{"compound": "La3RuPt2In3", "space_group": "P-62m", "system": "(11-21) slab", "method": "DFT (r2SCAN)", "remark": "on the RuIn side of (11−21), nearest to Ru", "r2SCAN dissociative adsorption energy of CH4 (adjacent fragments) [eV]": 0.25}
{"compound": "Hf2CN", "space_group": "R-3m", "system": "(10-14) surface", "method": "DFT (r2SCAN)", "remark": "on (10−14), nearest to C and Hf", "r2SCAN dissociative adsorption energy of CH4 (adjacent fragments) [eV]": 0.51}
{"compound": "SrCa2SiO5", "space_group": "P-4c2", "system": "(112) slab", "method": "DFT (r2SCAN)", "remark": "on (112), C next to Ca, H to O", "r2SCAN dissociative adsorption energy of CH4 (adjacent fragments) [eV]": 0.47}
{"compound": "LaB2C2", "space_group": "P4/mbm", "system": "(001) surface", "method": "DFT (r2SCAN)", "remark": "on (001), C next to La, H to C", "r2SCAN dissociative adsorption energy of CH4 (adjacent fragments) [eV]": 0.78}
{"compound": "Ra5N3", "space_group": "R-3m", "system": "(0001) surface", "method": "DFT (r2SCAN)", "remark": "on the second side of (0001), C next to Ra, H to N", "r2SCAN dissociative adsorption energy of CH4 (adjacent fragments) [eV]": -0.37}
{"compound": "Ca6TiO8", "space_group": "Fm-3m", "system": "(211) slab", "method": "DFT (r2SCAN)", "remark": "on (211), C next to Ca, H to O", "r2SCAN dissociative adsorption energy of CH4 (adjacent fragments) [eV]": -0.41}
{"compound": "Y3Zr2Sn2Sb", "space_group": "I4/mmm", "system": "(001) slab", "method": "DFT (r2SCAN)", "remark": "on the Y side of (001), next to Y", "r2SCAN dissociative adsorption energy of CH4 (adjacent fragments) [eV]": 0.87}
{"compound": "TbIrGa", "space_group": "Pnma", "system": "(210) slab", "method": "DFT (r2SCAN)", "remark": "on (210), nearest to Ir", "r2SCAN dissociative adsorption energy of CH4 (adjacent fragments) [eV]": 0.02}
{"compound": "Y2Rh2Si", "space_group": "C2/c", "system": "(11-1) slab", "method": "DFT (r2SCAN)", "remark": "on (11−1), next to Rh and Y", "r2SCAN dissociative adsorption energy of CH4 (adjacent fragments) [eV]": -0.36}
{"compound": "Heusler Ru2MnSi", "system": "(110) slab", "method": "DFT (r2SCAN)", "remark": "on (110), nearest to Mn and Ru", "r2SCAN dissociative adsorption energy of CH4 (adjacent fragments) [eV]": -0.54}
{"compound": "SmCoGe2", "space_group": "Cmcm", "system": "(001) surface", "method": "DFT (r2SCAN)", "remark": "on (001), C next to Co, H to Co and Sm", "r2SCAN dissociative adsorption energy of CH4 (adjacent fragments) [eV]": 0.58}
{"compound": "MgTi3N4", "space_group": "Cmmm", "system": "(201) slab", "method": "DFT (r2SCAN)", "remark": "on (201), C next to Ti, H to N", "r2SCAN dissociative adsorption energy of CH4 (adjacent fragments) [eV]": 0.94}
{"compound": "Y5Ru3", "space_group": "P63/mcm", "system": "(0001) surface", "method": "DFT (r2SCAN)", "remark": "on (0001), next to Ru and Y", "r2SCAN dissociative adsorption energy of CH4 (adjacent fragments) [eV]": -0.81}
{"compound": "ZnThN2", "space_group": "Pnma", "system": "(112) surface", "method": "DFT (r2SCAN)", "remark": "on (112), C next to Th, H to N", "r2SCAN dissociative adsorption energy of CH4 (adjacent fragments) [eV]": -0.53}
{"compound": "Zn6ScTi2O4N5", "space_group": "Cmc21", "system": "(010) slab", "method": "DFT (r2SCAN)", "remark": "on (010), C next to Sc, H to O", "r2SCAN dissociative adsorption energy of CH4 (adjacent fragments) [eV]": 0.27}
{"compound": "YIr4B4", "space_group": "P42/n", "system": "(100) slab", "method": "DFT (r2SCAN)", "remark": "on (100), nearest to Ir and Y", "r2SCAN dissociative adsorption energy of CH4 (adjacent fragments) [eV]": 0.26}
{"compound": "Na2ZnSiO4 (sodium zinc orthosilicate)", "space_group": "Pc", "system": "(010) slab", "method": "DFT (r2SCAN)", "remark": "on (010), C next to Zn, H to O", "r2SCAN dissociative adsorption energy of CH4 (adjacent fragments) [eV]": 0.35}
{"compound": "MgB2C2", "space_group": "P2221", "system": "(001) slab", "method": "DFT (r2SCAN)", "remark": "on (001), C next to Mg, H to C", "r2SCAN dissociative adsorption energy of CH4 (adjacent fragments) [eV]": -0.28}
{"compound": "ThCu4Zn", "space_group": "F-43m", "system": "(111) slab", "method": "DFT (r2SCAN)", "remark": "on the Zn side of (111), C next to Th, H to Cu, Th and Zn", "r2SCAN dissociative adsorption energy of CH4 (adjacent fragments) [eV]": 0.49}
{"compound": "Cu3AsSe2S2", "space_group": "C2", "system": "(101) slab", "method": "DFT (r2SCAN)", "remark": "on (101), C next to Cu, H to Se", "r2SCAN dissociative adsorption energy of CH4 (adjacent fragments) [eV]": 1.48}
{"compound": "Y2Ir2Zn", "space_group": "Immm", "system": "(100) slab", "method": "DFT (r2SCAN)", "remark": "on (100), C next to Y, H to Ir", "r2SCAN dissociative adsorption energy of CH4 (adjacent fragments) [eV]": -0.47}
{"compound": "Y2Ru2Sn", "space_group": "Immm", "system": "(112) slab", "method": "DFT (r2SCAN)", "remark": "on (112), C next to Ru, H to Ru and Y", "r2SCAN dissociative adsorption energy of CH4 (adjacent fragments) [eV]": -0.22}
{"compound": "LaBeGe", "space_group": "P63/mmc", "system": "(10-12) slab", "method": "DFT (r2SCAN)", "remark": "on (10−12), next to Be and La", "r2SCAN dissociative adsorption energy of CH4 (adjacent fragments) [eV]": -0.75}
{"compound": "Sc5Ru3", "space_group": "P4/mmm", "system": "(001) slab", "method": "DFT (r2SCAN)", "remark": "on the first side of (001), C next to Sc, H to Ru and Sc", "r2SCAN dissociative adsorption energy of CH4 (adjacent fragments) [eV]": -0.60}